DFT results

| Crystal | Space group | Theory | Calculated band gap [eV] |
|---|---|---|---|
| SrAl2O(BO3)2 | R32, #155 | HSE06 hybrid DFT | 6.39 |
| Na2PdH6 | Fm-3m, #225 | HSE06 hybrid DFT | 3.84 |
| Zn2PF | P2_1, #4 | HSE06 hybrid DFT | 2.44 |
| NaScTi2O6 | Pmc2_1, #26 | HSE06 hybrid DFT | 4.22 |